Simulation summary

BrGaS in Pmn21 | BEEF-vdW | enthalpy of formation: -0.89 eV/atom
AgInSr in C2/m | PBEsol | enthalpy of formation: -0.39 eV/atom